crystal  case  functional  remark  ΔE_sol (reactant α-cristobalite, product m-HfO2) [eV per Si]  doping-induced shift of the dopant-side vacuum level relative to the far-side vacuum level [eV]
freestanding Hf0.5Zr0.5O2 membrane with (101) faces and 6 cation layers, derived from the tetragonal P42/nmc polymorph  indexed on a 3.6 × 3.6 × 5.2 Å cell, Hf and Zr in alternate planes, bare, doped with 1 Si for Hf per 45 Å² cell, dopants in the outermost cation layer  PBEsol on r²SCAN+rVV10 geometries  not checked against measurements; the doped film is only metastable  0.648  0.77
free-standing (-111) slab of monoclinic (P21/c) HfO2 with 6 cation layers  2×1 cell, bare, doped with 1 Si for Hf per 87 Å² cell, dopants in the second cation layer  PBEsol on r²SCAN+rVV10 geometries  not checked against measurements  1.958  -0.05